{"compound": "SnPbKCl5", "space_group": "No. 15", "method": "r2SCAN+rVV10", "E_hull [meV atom⁻¹]": 89, "cohesive energy E_c [eV per atom]": 3.27, "ρ_calc [g/cm³]": 3.49, "formation energy with SOC [eV per atom]": -1.470}